DFT results

| crystal | space group | system | functional | calculated VBM–CBM gap [eV] |
|---|---|---|---|---|
| V2Pd8NiRu | C2/m | +0.8% uniaxial strain along [010] | HISS | 0.00 |